DFT results

r2SCAN+rVV10 run on clean (0001) surface of ruthenium, Ru atom (in C10H9Ru; bonded to 8 C, and to 3 Ru of the surface) of reacted RuCp2 (split into C10H9Ru (on Ru) and H (on Ru)), coverage 0.99 per nm² (remark: other products may be lower) finished: shortest bond length Ru-C = 2.09 Å, longest bond length Ru-C = 2.29 Å, shortest bond length Ru-Ru (to the surface) = 2.77 Å, longest bond length Ru-Ru (to the surface) = 2.84 Å, height above the adsorbate-free surface's top heavy atom = 2.4 Å
r2SCAN+rVV10 run on clean (110) surface of molybdenum, Ru atom (bonded to 8 C, and to Mo of the surface) of intact adsorbed RuCpEt(CO)2, coverage 0.89 per nm² finished: shortest bond length Ru-C = 2.05 Å, longest bond length Ru-C = 2.30 Å, bond length Ru-Mo (to the surface) = 2.73 Å, height above the adsorbate-free surface's top heavy atom = 2.4 Å